Compound, Symmetry, Case, Theory, Ionization energy [eV]
CSi₂N₄, "P2₁/m, monoclinic", "(010) face, 4.1 Å thick layer", HSE06@PBE, 6.42